First-principles data

| formula | space group | functional | formation enthalpy [eV atom⁻¹] |
|---|---|---|---|
| NaOsO<sub>3</sub> | R-3 | HSE06 hybrid DFT | -1.26 |